Relaxed structures from a DFT study of Hf on Si's site at the I3 (T2) stacking fault on (0001) in Si (P63/mmc)

They can include metastable forms, forms that only their symmetry keeps from distorting, and reference structures, such as a clean host or a free molecule. Many lattices were held, and may come from another functional. Learned potentials proposed many of the starting structures, and made any amorphous part.

A periodic cell with the fault and a point defect at one site (1 Hf and 239 Si atoms), relaxed in r2SCAN:
240
Lattice="11.487 -6.632 0 0 13.264 0 0 0 31.6319" pbc="T T T"
Si 11.485 -6.63 0.022
Si 5.741 -3.314 0.021
Si 9.571 -3.315 0.021
Si 3.827 0.002 0.021
Si 7.655 0.001 0.021
Si 11.485 0.001 0.021
Si 1.912 3.317 0.022
Si 5.74 3.317 0.021
Si 9.57 3.318 0.021
Si 3.826 6.633 0.021
Si 7.656 6.633 0.021
Si 1.912 9.951 0.021
Si 11.485 -6.631 2.389
Si 5.742 -3.314 2.388
Si 9.572 -3.316 2.387
Si 3.827 0.001 2.389
Si 7.655 0.001 2.388
Si 1.913 3.317 2.389
Si 5.74 3.316 2.387
Si 9.571 3.318 2.388
Si -0.001 6.633 2.388
Si 3.826 6.633 2.388
Si 7.657 6.633 2.388
Si 1.913 9.951 2.387
Si 7.657 -4.42 3.182
Si 11.486 -4.42 3.187
Si 1.913 -1.104 3.187
Si 5.741 -1.104 3.186
Si 9.571 -1.105 3.182
Si 3.827 2.212 3.187
Si 7.656 2.212 3.183
Si 1.913 5.527 3.187
Si 5.742 5.527 3.183
Si 9.571 5.528 3.187
Si -0.001 8.844 3.183
Si 3.827 8.844 3.183
Si 7.658 -4.42 5.548
Si 9.572 -1.106 5.548
Si 7.656 2.212 5.548
Si 5.742 5.526 5.548
Si 0 8.844 5.548
Si 3.827 8.844 5.548
Si 1.913 -1.104 5.554
Si 5.743 -1.105 5.554
Si -0.001 2.211 5.555
Si 3.828 2.211 5.554
Si 1.913 5.528 5.554
Si 9.571 5.527 5.554
Si 7.66 0.002 6.345
Si 11.483 0.002 6.345
Si 9.571 3.314 6.345
Si 3.83 6.635 6.345
Si 7.654 6.634 6.345
Si 5.743 9.945 6.345
Si 9.571 -3.315 6.35
Si -0.001 0.001 6.353
Si 3.828 0.001 6.353
Si 1.913 3.317 6.353
Si 5.743 3.317 6.35
Si 1.913 9.948 6.35
Si 9.571 -3.315 8.718
Si 3.831 -0.001 8.72
Si 7.665 0.002 8.709
Si 11.481 0.006 8.71
Si 1.914 3.32 8.721
Si 5.744 3.317 8.718
Si 9.569 3.308 8.71
Si 3.834 6.639 8.71
Si 7.65 6.634 8.71
Si 11.483 6.631 8.721
Si 1.914 9.947 8.718
Si 5.746 9.941 8.709
Si 11.484 -4.42 9.517
Si 5.757 -1.113 9.492
Si 9.575 -1.105 9.517
Si 3.831 2.213 9.517
Si 7.656 2.209 9.518
Si 11.485 2.213 9.518
Si 1.914 5.543 9.492
Si 5.741 5.527 9.518
Si 9.558 5.519 9.492
Si 3.83 8.845 9.518
Si 7.659 8.841 9.517
Si 1.914 12.157 9.517
Si 11.481 -4.418 11.887
Si 5.765 -1.117 11.851
Si 9.573 -1.103 11.889
Si 3.835 2.214 11.887
Si 7.659 2.209 11.889
Si 11.485 2.211 11.889
Si 5.743 5.529 11.889
Si 9.552 5.515 11.851
Si 1.915 5.551 11.851
Si 3.831 8.843 11.889
Si 7.656 8.841 11.889
Si 1.915 12.152 11.887
Si 3.856 -0.016 12.632
Si 1.914 3.347 12.633
Si 11.46 6.616 12.633
Si 5.744 -3.316 12.685
Si 9.568 -3.314 12.687
Si 7.658 -0.001 12.685
Si 5.747 3.318 12.687
Si 9.571 3.316 12.685
Si 0 6.633 12.685
Si 3.828 6.633 12.685
Si 7.657 6.631 12.685
Si 1.914 9.944 12.687
Si 9.572 -3.314 15.04
Si 4.004 -0.1 14.955
Si 7.685 -0.005 15.04
Si 11.477 0.027 15.04
Si 5.746 3.318 15.039
Si 9.555 3.295 15.04
Si 1.915 3.516 14.956
Si 11.313 6.532 14.955
Si 7.631 6.628 15.04
Si 3.838 6.659 15.04
Si 1.915 9.947 15.039
Si 5.762 9.926 15.039
Si 7.658 -2.211 15.837
Si 11.463 -2.17 15.84
Si 5.79 1.107 15.84
Si 9.573 1.106 15.841
Si 7.659 4.422 15.837
Si 11.465 4.382 15.84
Si 3.853 4.461 15.84
Si 1.914 7.738 15.837
Si 5.743 7.738 15.841
Si 9.527 7.739 15.84
Si 3.852 11.013 15.84
Hf 1.915 1.105 15.874
Si 3.833 -2.211 18.215
Si 7.658 -2.21 18.21
Si 5.747 1.103 18.215
Si 9.572 1.107 18.213
Si 0.001 4.427 18.215
Si 3.827 4.426 18.214
Si 7.658 4.422 18.21
Si 11.483 4.422 18.215
Si 1.914 7.738 18.21
Si 5.743 7.738 18.213
Si 9.569 7.735 18.215
Si 1.914 1.106 18.445
Si 5.746 -3.316 19.01
Si 9.572 -3.315 19.004
Si 7.66 -0.001 19.01
Si 5.744 3.318 19.004
Si 9.57 3.316 19.01
Si 0 6.636 19.011
Si 3.829 6.635 19.01
Si 7.655 6.631 19.01
Si 1.914 9.948 19.004
Si 3.862 -0.018 19.057
Si 1.914 3.356 19.057
Si 11.453 6.614 19.057
Si 5.746 -3.315 21.363
Si 9.572 -3.315 21.358
Si 3.851 -0.012 21.397
Si 7.659 -0.001 21.363
Si 1.913 3.345 21.397
Si 5.742 3.317 21.358
Si 9.568 3.316 21.363
Si 0 6.636 21.363
Si 3.827 6.637 21.363
Si 7.655 6.631 21.363
Si 11.461 6.619 21.397
Si 1.913 9.95 21.358
Si 7.658 -4.422 22.154
Si 11.484 -4.419 22.158
Si 1.913 -1.106 22.158
Si 5.76 -1.114 22.181
Si 9.574 -1.104 22.154
Si 3.829 2.213 22.158
Si 7.655 2.209 22.155
Si 11.484 2.215 22.154
Si 1.914 5.549 22.181
Si 5.74 5.528 22.154
Si 9.554 5.517 22.181
Si 3.83 8.847 22.155
Si 7.658 -4.421 24.525
Si 11.484 -4.419 24.527
Si 1.913 -1.105 24.527
Si 5.75 -1.108 24.543
Si 9.573 -1.104 24.525
Si 3.829 2.213 24.527
Si 7.655 2.211 24.526
Si 11.485 2.214 24.525
Si 1.913 5.538 24.543
Si 5.74 5.528 24.525
Si 9.562 5.524 24.543
Si 3.828 8.846 24.526
Si 11.484 -6.631 25.323
Si 9.57 -3.314 25.325
Si 3.829 0.001 25.324
Si 7.661 0.002 25.329
Si 11.482 0.006 25.329
Si 1.913 3.319 25.323
Si 5.742 3.318 25.325
Si 9.569 3.313 25.329
Si 3.83 6.638 25.329
Si 7.651 6.635 25.329
Si 1.913 9.949 25.325
Si 5.744 9.945 25.329
Si 11.485 -6.63 27.69
Si 9.57 -3.314 27.692
Si 3.827 0.002 27.69
Si 7.658 0.003 27.695
Si 11.483 0.003 27.695
Si 1.912 3.318 27.69
Si 5.742 3.318 27.692
Si 9.57 3.316 27.695
Si 3.828 6.635 27.695
Si 7.654 6.635 27.695
Si 1.912 9.949 27.692
Si 5.741 9.948 27.695
Si 7.657 -4.419 28.492
Si 11.485 -4.42 28.488
Si 1.912 -1.103 28.488
Si 5.742 -1.104 28.488
Si 9.571 -1.104 28.492
Si 3.827 2.213 28.488
Si 7.655 2.213 28.492
Si 11.485 2.213 28.492
Si 1.912 5.529 28.488
Si 5.741 5.528 28.492
Si 9.57 5.529 28.488
Si 3.827 8.845 28.492
Si 7.656 -4.42 30.858
Si 11.486 -4.42 30.855
Si 1.912 -1.103 30.855
Si 5.741 -1.104 30.855
Si 9.571 -1.104 30.858
Si 3.827 2.212 30.855
Si 7.656 2.212 30.858
Si 11.485 2.213 30.858
Si 1.912 5.528 30.855
Si 5.741 5.528 30.858
Si 9.571 5.529 30.855
Si 3.827 8.845 30.858

A periodic cell with the fault and a point defect at one site (1 Hf and 239 Si atoms), relaxed in r2SCAN:
240
Lattice="11.487 -6.632 0 0 13.264 0 0 0 31.6319" pbc="T T T"
Si 5.745 -3.315 0.025
Si 9.574 -3.316 0.024
Si 0.001 0.001 0.023
Si 3.829 0.001 0.023
Si 7.659 0.001 0.025
Si 1.915 3.316 0.023
Si 5.744 3.317 0.025
Si 9.574 3.318 0.023
Si 0.001 6.634 0.025
Si 3.83 6.633 0.025
Si 7.66 6.634 0.024
Si 1.915 9.95 0.023
Si 5.745 -3.315 2.397
Si 9.574 -3.317 2.394
Si 0.001 0.001 2.394
Si 3.828 0.002 2.394
Si 7.659 0.001 2.397
Si 1.915 3.315 2.394
Si 5.744 3.317 2.397
Si 9.575 3.319 2.394
Si 0.001 6.634 2.397
Si 3.83 6.633 2.397
Si 7.661 6.634 2.394
Si 1.914 9.951 2.394
Si 7.661 -4.421 3.199
Si 1.915 -1.103 3.196
Si 5.742 -1.103 3.195
Si 9.574 -1.107 3.196
Si 0.001 2.211 3.196
Si 3.828 2.211 3.199
Si 7.661 2.214 3.195
Si 1.915 5.525 3.196
Si 5.747 5.529 3.196
Si 9.575 5.529 3.196
Si 0.001 8.846 3.199
Si 3.828 8.846 3.196
Si 7.665 -4.424 5.572
Si 1.912 -1.102 5.567
Si 5.739 -1.103 5.566
Si 9.574 -1.11 5.567
Si 0.001 2.208 5.567
Si 3.823 2.208 5.572
Si 7.663 2.216 5.566
Si 1.914 5.522 5.567
Si 5.75 5.529 5.567
Si 9.577 5.53 5.567
Si 3.826 8.848 5.566
Si 0.001 8.851 5.572
Si 5.747 -3.317 6.358
Si 9.58 -3.32 6.378
Si 0.001 0.001 6.376
Si 3.822 -0.003 6.378
Si 7.658 0.001 6.355
Si 1.908 3.312 6.378
Si 5.741 3.315 6.358
Si 9.574 3.325 6.378
Si 0 6.636 6.358
Si 3.829 6.633 6.355
Si 7.666 6.629 6.378
Si 1.914 9.958 6.378
Si 5.745 -3.317 8.724
Si 0 0 8.748
Si 7.658 0 8.721
Si 5.742 3.315 8.724
Si 0 6.634 8.724
Si 3.829 6.632 8.721
Si 9.588 -3.329 8.754
Si 3.809 -0.007 8.754
Si 1.899 3.303 8.754
Si 9.576 3.337 8.754
Si 7.677 6.625 8.754
Si 1.91 9.969 8.754
Si 7.657 -4.42 9.53
Si 5.743 -1.105 9.516
Si 9.574 -1.106 9.516
Si 3.83 2.212 9.53
Si 7.658 2.212 9.516
Si 1.914 5.526 9.516
Si 5.745 5.527 9.516
Si 0 8.842 9.53
Si 3.829 8.844 9.516
Si 1.893 -1.092 9.603
Si 0 2.185 9.603
Si 9.595 5.54 9.603
Si 7.658 -4.422 11.9
Si 5.745 -1.109 11.881
Si 9.574 -1.103 11.881
Si 3.829 2.21 11.899
Si 7.654 2.211 11.881
Si 1.912 5.529 11.881
Si 5.742 5.523 11.881
Si 0 8.842 11.899
Si 3.832 8.842 11.881
Si 1.833 -1.059 12.003
Si 0 2.116 12.003
Si 9.654 5.573 12.003
Si 5.742 -3.316 12.681
Si 9.58 -3.312 12.669
Si 3.828 -0.01 12.669
Si 7.657 0 12.674
Si 1.906 3.32 12.669
Si 5.744 3.316 12.681
Si 9.564 3.32 12.669
Si -0.001 6.63 12.681
Si 3.828 6.632 12.674
Si 7.658 6.622 12.669
Si 1.922 9.952 12.669
Si 0 -0.001 13.133
Si 5.743 -3.317 15.031
Si 9.533 -3.211 15.008
Si 3.94 -0.021 15.008
Si 7.658 -0.001 15.022
Si 9.499 3.229 15.008
Si 5.742 3.314 15.031
Si 1.952 3.421 15.008
Si 0 6.631 15.031
Si 3.829 6.631 15.023
Si 7.547 6.611 15.008
Si 1.986 9.86 15.008
Si 7.621 -2.172 15.834
Si 5.794 1.116 15.834
Si 9.557 1.054 15.834
Si 2.178 1.256 15.766
Si -0.001 4.427 15.832
Si 7.651 4.416 15.832
Si 3.865 4.459 15.834
Si 1.93 7.685 15.834
Si 5.692 7.749 15.834
Si 9.31 7.887 15.765
Si -0.001 10.749 15.766
Si 3.834 11.048 15.831
Hf 0 -0.001 16.06
Si 1.974 1.139 18.129
Si 9.512 7.771 18.129
Si 0 10.983 18.129
Si 7.657 -2.206 18.2
Si 5.748 1.102 18.2
Si 9.568 1.101 18.2
Si 0 4.432 18.198
Si 3.83 4.425 18.2
Si 7.648 4.415 18.197
Si 1.918 7.733 18.2
Si 5.738 7.734 18.2
Si 3.839 11.046 18.198
Si 0 -0.001 18.897
Si 5.75 -3.321 18.999
Si 9.579 -3.309 18.989
Si 3.833 -0.011 18.989
Si 7.658 -0.001 19.006
Si 1.908 3.323 18.989
Si 5.737 3.311 18.999
Si 9.562 3.316 18.989
Si 0 6.639 18.999
Si 3.829 6.631 19.007
Si 7.654 6.621 18.989
Si 1.925 9.948 18.989
Si 5.744 -3.317 21.349
Si 9.57 -3.314 21.339
Si 0 -0.001 21.292
Si 3.833 0 21.339
Si 1.917 3.318 21.34
Si 5.743 3.315 21.349
Si 9.571 3.312 21.34
Si 0 6.631 21.349
Si 7.654 6.632 21.339
Si 1.916 9.943 21.34
Si 7.658 -0.001 21.354
Si 3.829 6.631 21.354
Si 7.659 -4.423 22.14
Si 1.913 -1.105 22.116
Si 5.744 -1.107 22.145
Si 9.574 -1.106 22.145
Si 0 2.208 22.116
Si 3.828 2.209 22.139
Si 7.657 2.21 22.145
Si 1.914 5.526 22.145
Si 5.743 5.525 22.145
Si 9.574 5.527 22.116
Si 0 8.843 22.139
Si 3.83 8.842 22.145
Si 7.659 -4.421 24.511
Si 1.909 -1.102 24.497
Si 5.743 -1.105 24.515
Si 9.574 -1.106 24.515
Si 0.001 2.203 24.497
Si 3.83 2.211 24.511
Si 7.659 2.211 24.515
Si 1.915 5.526 24.515
Si 5.745 5.527 24.515
Si 9.579 5.53 24.497
Si 0.001 8.843 24.511
Si 3.829 8.844 24.515
Si 5.744 -3.316 25.315
Si 9.576 -3.319 25.307
Si 0 0 25.31
Si 3.826 -0.001 25.307
Si 7.658 0 25.315
Si 1.912 3.313 25.307
Si 5.744 3.316 25.315
Si 9.574 3.32 25.307
Si 0 6.632 25.315
Si 3.829 6.632 25.315
Si 7.662 6.631 25.307
Si 1.914 9.952 25.307
Si 5.745 -3.316 27.684
Si 9.575 -3.316 27.68
Si 0.001 0.001 27.681
Si 3.828 -0.001 27.68
Si 7.659 0.001 27.685
Si 1.913 3.316 27.68
Si 5.743 3.316 27.684
Si 9.573 3.319 27.68
Si 0.001 6.634 27.684
Si 3.83 6.633 27.685
Si 7.661 6.631 27.68
Si 1.916 9.951 27.68
Si 7.661 -4.422 28.482
Si 1.915 -1.104 28.483
Si 5.744 -1.105 28.484
Si 9.574 -1.105 28.484
Si 0.001 2.211 28.483
Si 3.828 2.21 28.482
Si 7.66 2.212 28.484
Si 1.915 5.526 28.484
Si 5.746 5.527 28.484
Si 9.574 5.528 28.483
Si 0.001 8.845 28.482
Si 3.83 8.844 28.484
Si 7.66 -4.42 30.853
Si 1.915 -1.104 30.854
Si 5.744 -1.104 30.856
Si 9.574 -1.104 30.856
Si 0.001 2.212 30.854
Si 3.83 2.212 30.853
Si 7.659 2.212 30.856
Si 1.916 5.528 30.856
Si 5.745 5.528 30.856
Si 9.574 5.528 30.854
Si 0.001 8.844 30.853
Si 3.83 8.844 30.856

A periodic cell with the fault and a point defect at one site (1 Hf and 239 Si atoms), relaxed in r2SCAN:
240
Lattice="11.487 -6.632 0 0 13.264 0 0 0 31.6319" pbc="T T T"
Si 5.746 -3.317 0.021
Si 9.575 -3.317 0.023
Si 0.002 -0.001 0.023
Si 3.831 -0.001 0.023
Si 7.66 -0.001 0.022
Si 1.916 3.314 0.023
Si 5.746 3.315 0.021
Si 9.575 3.316 0.023
Si 0.002 6.631 0.021
Si 3.831 6.631 0.022
Si 7.661 6.631 0.023
Si 1.917 9.948 0.023
Si 5.745 -3.317 2.388
Si 9.575 -3.317 2.39
Si 0.002 -0.001 2.39
Si 3.831 -0.002 2.39
Si 7.66 -0.001 2.389
Si 1.916 3.315 2.39
Si 5.746 3.315 2.387
Si 9.574 3.315 2.39
Si 0.002 6.631 2.387
Si 3.831 6.631 2.389
Si 7.66 6.63 2.39
Si 1.917 9.947 2.39
Si 7.659 -4.422 3.184
Si 1.917 -1.106 3.189
Si 5.747 -1.107 3.186
Si 9.575 -1.105 3.186
Si 0.002 2.209 3.189
Si 3.832 2.21 3.184
Si 7.659 2.209 3.186
Si 1.917 5.527 3.186
Si 5.745 5.525 3.186
Si 9.575 5.526 3.189
Si 0.002 8.841 3.184
Si 3.832 8.841 3.186
Si 7.658 -4.421 5.55
Si 1.917 -1.106 5.557
Si 5.747 -1.107 5.554
Si 9.574 -1.104 5.553
Si 0.002 2.21 5.557
Si 3.833 2.211 5.55
Si 7.659 2.209 5.553
Si 1.917 5.528 5.553
Si 5.744 5.525 5.553
Si 9.575 5.526 5.557
Si 0.002 8.839 5.55
Si 3.833 8.841 5.554
Si 9.571 -3.315 6.347
Si 3.834 0.001 6.347
Si 1.92 3.317 6.347
Si 9.575 3.311 6.347
Si 7.657 6.633 6.347
Si 1.916 9.943 6.347
Si 5.745 -3.317 6.354
Si 0.002 -0.001 6.358
Si 7.66 -0.001 6.354
Si 5.746 3.315 6.354
Si 0.002 6.631 6.354
Si 3.831 6.631 6.354
Si 5.746 -3.317 8.722
Si 9.568 -3.311 8.712
Si 0.002 -0.001 8.727
Si 3.838 0.001 8.712
Si 7.66 -0.001 8.722
Si 1.922 3.321 8.712
Si 5.744 3.315 8.722
Si 9.572 3.307 8.712
Si 0.002 6.632 8.722
Si 3.831 6.631 8.722
Si 7.652 6.633 8.712
Si 1.918 9.939 8.712
Si 7.66 -4.422 9.521
Si 1.931 -1.114 9.497
Si 5.747 -1.107 9.52
Si 9.574 -1.104 9.52
Si 0.002 2.226 9.496
Si 3.83 2.209 9.521
Si 7.659 2.209 9.52
Si 1.916 5.527 9.52
Si 5.744 5.525 9.52
Si 9.56 5.518 9.497
Si 0.002 8.843 9.521
Si 3.832 8.841 9.52
Si 7.656 -4.42 11.893
Si 1.935 -1.117 11.86
Si 5.745 -1.105 11.891
Si 9.573 -1.107 11.891
Si 0.002 2.233 11.86
Si 3.834 2.212 11.893
Si 7.661 2.209 11.891
Si 1.917 5.525 11.891
Si 5.745 5.527 11.891
Si 9.555 5.515 11.86
Si 0.002 8.837 11.893
Si 3.829 8.842 11.891
Si 0.001 -0.001 12.538
Si 5.741 -3.314 12.691
Si 9.571 -3.317 12.686
Si 3.832 0.001 12.686
Si 7.66 -0.001 12.684
Si 1.919 3.315 12.686
Si 5.749 3.317 12.691
Si 9.575 3.313 12.686
Si 0.002 6.626 12.691
Si 3.831 6.631 12.685
Si 7.658 6.634 12.686
Si 1.914 9.945 12.686
Si 5.745 -3.316 15.044
Si 9.55 -3.265 15.04
Si 3.887 -0.006 15.04
Si 7.66 0 15.033
Si 5.745 3.315 15.044
Si 9.541 3.27 15.04
Si 1.94 3.367 15.04
Si 0.002 6.631 15.044
Si 3.831 6.632 15.033
Si 7.604 6.626 15.04
Si 1.948 9.901 15.04
Hf 0.003 0.001 15.135
Si 3.832 -2.213 15.848
Si 7.639 -2.183 15.837
Si 5.779 1.109 15.837
Si 9.561 1.074 15.837
Si 0.001 4.423 15.848
Si 3.851 4.448 15.837
Si 7.657 4.419 15.848
Si 1.93 7.705 15.837
Si 5.712 7.741 15.837
Si 9.365 -5.407 15.929
Si 2.127 1.226 15.929
Si 0.001 10.812 15.928
Si 3.83 -2.211 18.221
Si 7.657 -2.207 18.211
Si 5.749 1.105 18.211
Si 9.572 1.1 18.211
Si 0.001 4.42 18.221
Si 3.833 4.425 18.211
Si 7.661 4.421 18.221
Si 1.918 7.733 18.211
Si 5.74 7.737 18.211
Si 9.543 -5.509 18.262
Si 1.947 1.123 18.263
Si 0.001 11.016 18.262
Si 5.746 -3.317 19.009
Si 9.57 -3.3 19.03
Si 0.001 -0.001 18.987
Si 3.848 -0.006 19.03
Si 7.66 -0.001 19.012
Si 1.921 3.333 19.03
Si 5.745 3.315 19.009
Si 9.562 3.303 19.03
Si 0.002 6.632 19.009
Si 3.831 6.631 19.012
Si 7.643 6.627 19.03
Si 1.929 9.935 19.03
Si 0.002 -0.001 21.348
Si 5.746 -3.318 21.361
Si 9.573 -3.308 21.375
Si 3.839 -0.005 21.375
Si 7.66 -0.001 21.364
Si 1.917 3.324 21.375
Si 5.743 3.314 21.361
Si 9.567 3.31 21.375
Si 0.002 6.633 21.361
Si 3.83 6.631 21.364
Si 7.651 6.627 21.375
Si 1.923 9.941 21.375
Si 7.659 -4.422 22.159
Si 1.916 -1.106 22.153
Si 5.751 -1.11 22.164
Si 9.575 -1.099 22.164
Si 0.002 2.209 22.153
Si 3.831 2.21 22.159
Si 7.653 2.207 22.164
Si 1.916 5.533 22.164
Si 5.739 5.522 22.164
Si 9.575 5.526 22.153
Si 0.002 8.841 22.159
Si 3.837 8.839 22.164
Si 7.66 -4.422 24.528
Si 1.916 -1.106 24.524
Si 5.748 -1.108 24.532
Si 9.575 -1.103 24.532
Si 0.002 2.209 24.524
Si 3.832 2.21 24.528
Si 7.657 2.209 24.532
Si 1.916 5.529 24.532
Si 5.743 5.524 24.532
Si 9.575 5.526 24.524
Si 0.002 8.841 24.528
Si 3.834 8.841 24.532
Si 5.747 -3.318 25.329
Si 9.575 -3.317 25.323
Si 0.002 -0.001 25.323
Si 3.831 -0.002 25.323
Si 7.66 -0.001 25.33
Si 1.916 3.315 25.323
Si 5.744 3.314 25.329
Si 9.574 3.316 25.323
Si 0.002 6.633 25.329
Si 3.831 6.631 25.33
Si 7.66 6.63 25.323
Si 1.917 9.948 25.323
Si 5.746 -3.317 27.695
Si 9.575 -3.317 27.691
Si 0.002 -0.001 27.691
Si 3.831 -0.001 27.691
Si 7.66 -0.001 27.695
Si 1.916 3.315 27.691
Si 5.745 3.315 27.695
Si 9.574 3.316 27.691
Si 0.002 6.632 27.695
Si 3.831 6.631 27.695
Si 7.66 6.631 27.691
Si 1.917 9.948 27.691
Si 7.661 -4.423 28.49
Si 1.916 -1.106 28.489
Si 5.745 -1.106 28.49
Si 9.575 -1.107 28.49
Si 0.002 2.209 28.489
Si 3.83 2.209 28.49
Si 7.661 2.21 28.49
Si 1.917 5.525 28.49
Si 5.747 5.526 28.49
Si 9.575 5.526 28.489
Si 0.002 8.843 28.49
Si 3.831 8.842 28.49
Si 7.661 -4.423 30.857
Si 1.917 -1.106 30.857
Si 5.745 -1.106 30.857
Si 9.575 -1.107 30.857
Si 0.002 2.209 30.857
Si 3.831 2.209 30.857
Si 7.661 2.21 30.857
Si 1.917 5.525 30.857
Si 5.746 5.526 30.857
Si 9.575 5.526 30.857
Si 0.002 8.842 30.857
Si 3.831 8.842 30.857
